* trigonal Nb2Ti7Si2C8 in P-3m1, rich: C: r2SCAN meta-GGA surface energy of the lowest termination of the easiest face at the C-rich limit 1.65 J/m², work function of the lowest termination of the easiest face at the C-rich limit 5.19 eV
* Ta8C6N3 in P-31m, rich: C: r2SCAN meta-GGA surface energy of the lowest termination of the easiest face at the C-rich limit 0.92 J/m², work function of the lowest termination of the easiest face where C is richest 5.57 eV